First-principles data

At the r2SCAN+rVV10 level, Cl substituting for F (site 2 of 3) in CrF5 (space group C2/c) (1 in 30) (remark: doubtful) shows a substitution energy of 2.01 eV.
At the HSE06 level, Nb substituting for Hf in HfTi5N5 (space group C2/m) (1 in 4) (remark: doubtful: it includes the strain energy of another functional's geometry) shows a substitution energy of 1.11 eV.
According to PET-MAD-S 1.6 (machine-learned potential), Sb substituting for Bi in Pd5ZnBi (space group P4/mmm) (1 in 4) has a substitution energy of -0.75 eV.
According to PBEsol, Ga_Pb in CsPbBr3 (cesium lead bromide) (space group R-3c) (substitution level 1/6) has a substitution energy of 0.99 eV.
According to WC, Pb substituting for Sn in Ba3MnSn2O9 (space group P-3m1) (1 in 4) (remark: doubtful: it includes the strain energy of another functional's geometry) has a substitution energy of 2.78 eV.
According to r2SCAN+D3(BJ), Sn_Sb in Bi2Sb2STe5 (space group P-1) (substitution level 1/6) has a substitution energy of -0.13 eV.
According to PBEsol, Cl_O in Zr3O (zirconium oxide) (space group R-3c) (substitution level 1/8) has a substitution energy of 4.52 eV.
At the r2SCAN level, Sn_In in InGa2AlP4 (indium gallium aluminum phosphide) (space group P3m1) (substitution level 1/4) shows a substitution energy of 1.48 eV.
At the MACE-MPA-0 (machine-learned potential) level, V substituting for Hf (next to 3 N) in Hf3Zr3CN3 (space group Cm) (1 in 9) shows a substitution energy of 1.19 eV.
According to rVV10, Ge substituting for S (site 1 of 8) in AsS2 (space group P21) (1 in 16) has a substitution energy of 1.66 eV.
At the rVV10 level, Te substituting for W in 2H-WS2 (space group P63/mmc) (1 in 8) shows a substitution energy of 5.93 eV.
At the r2SCAN+rVV10 level, Sn_Ge in CoAlGe (cobalt aluminum germanide) (space group P4/nmm) (substitution level 1/8) shows a substitution energy of 0.59 eV.
At the HSE06 level, Te_S (site 5 of 5) in Mg2Pb5S5Se2 (space group Cm) (substitution level 1/15) (remark: doubtful: it includes the strain energy of another functional's geometry) shows a substitution energy of 0.63 eV.
According to r2SCAN, P substituting for Se in Ba4BiSe2 (space group I41/amd) (1 in 8) has a substitution energy of 1.18 eV.
At the SevenNet-l3i5 (machine-learned potential) level, In_Mg in MgGa intermetallic (space group Cmcm) (substitution level 1/12) shows a substitution energy of 0.32 eV.
According to MACE-MPA-0 (machine-learned potential), Ge_Ga (site 2 of 2) in In3Ga2AsSb4 (space group C2) (substitution level 1/6) has a substitution energy of 0.85 eV.
According to PET-OMAD-S (machine-learned potential), Sb_Si (site 4 of 4) in NbW3Si8 (niobium tungsten silicide) (space group P4/mmm) (substitution level 1/32) has a substitution energy of 1.68 eV.
At the HSE06 level, Nb substituting for Zr (13-fold site) in Zr6ZnN (space group P-1) (1 in 18) shows a substitution energy of 0.53 eV.
At the HSE06 level, Cd_Zn (next to 3 In and 6 La) in LaZnIn intermetallic (space group P31m) (substitution level 1/9) shows a substitution energy of 0.11 eV.
According to MACE-MPA-0+D3(BJ) (machine-learned potential), Se substituting for Br in hexagonal LaBr3 (space group P63/m) (1 in 18) has a substitution energy of 1.91 eV.
According to HSE06, Ga_Ti in Pb2ZrTiO6 (lead zirconium titanium oxide) (space group R3m) (substitution level 1/4) (remark: doubtful: it includes the strain energy of another functional's geometry) has a substitution energy of 6.57 eV.
At the PET-OMat-S (machine-learned potential) level, Cl substituting for S in Ga4TeSe2S (space group P3m1) (1 in 4) (remark: doubtful: it includes the strain energy of another functional's geometry) shows a substitution energy of 0.15 eV.
At the vdW-DF2 level, P substituting for Bi (site 2 of 2) in La6As2SbBi3 (space group P-1) (1 in 9) (remark: doubtful: it includes the strain energy of another functional's geometry) shows a substitution energy of -0.88 eV.
At the LDA level, Cd_Ag in Zr2AgIn intermetallic (space group P4/mmm) (substitution level 1/8) (remark: doubtful: it includes the strain energy of another functional's geometry) shows a substitution energy of -0.07 eV.
At the r2SCAN-L level, Bi_Se (next to 1 Ba, 3 Sn and 2 Sr) in BaSrSn2Se4 (barium strontium tin selenide) (space group P2/m) (substitution level 1/16) (remark: doubtful: it includes the strain energy of another functional's geometry) shows a substitution energy of 2.48 eV.
At the PBEsol+D3(BJ) level, K substituting for Sr (8-fold site) in β-Sr2SiO4 (space group P21/c) (1 in 8) (remark: doubtful: it includes the strain energy of another functional's geometry) shows a substitution energy of 5.08 eV.
At the HSE06 level, Pb_Zr (15-fold site) in Zr3AlS (zirconium aluminum sulfide) (space group Cmcm) (substitution level 1/18) shows a substitution energy of 2.32 eV.
According to r2SCAN, Ni_Au in Ba2Au intermetallic (space group P-3m1) (substitution level 1/9) has a substitution energy of 1.97 eV.
At the PBEsol level, Ge_Hg in Cu2HgSiS4 (space group Pmn2_1) (substitution level 1/4) shows a substitution energy of 0.43 eV.
According to LDA, Au substituting for Al in Co2AlSi2 (space group P-3m1) (1 in 6) (remark: doubtful: it includes the strain energy of another functional's geometry) has a substitution energy of 2.41 eV.
At the r2SCAN level, Ag_W in SrWO4 (strontium tungsten oxide) (space group C2/c) (substitution level 1/4) (remark: doubtful: two programs disagree under PBEsol) shows a substitution energy of 14.59 eV.
At the PBEsol level, As_Ge in WGe2 (tungsten germanide) (space group I4/mmm) (substitution level 1/18) shows a substitution energy of 0.25 eV.